Computed values

Formula & Symmetry & Case & Theory & Theoretical energy gap [eV] \\
\hline
AgF$_{2}$H & R$\bar{3}$m & - & DFT (PBEsol) & 1.41 \\
barium calcium arsenide BaCaAs$_{2}$ & P$\bar{6}$m2 & (11$\bar{2}$0) facet, 11.8 Å thick film & HSE06 hybrid DFT & 0.17 \\
rubidium lithium bromide RbLiBr$_{2}$ & Immm & - & TASK & 7.45 \\
Ca2CdO3 & - & (001) film, about 10 Å thick ({110} on the underlying cubic axes), with Mg for the outermost Ca & HSE06 hybrid DFT & 2.33 \\
Ba-Rh-Au compound Ba$_{5}$RhAu$_{2}$ & Pbam & - & HISS & 0.00 \\
Sn$_{2}$GeSe$_{3}$ & P3m1 & - & HSE06 hybrid DFT & 0.41 \\
SrRhGa & P4/nmm & (101) surface, 11.2 Å film & HSE06 hybrid DFT & 0.00 \\
gallium aluminum phosphide Ga$_{3}$Al$_{2}$P$_{5}$ & Imm2 & (100) facet, 7.7 Å thick film & PBEsol+D3(BJ) & 1.18 \\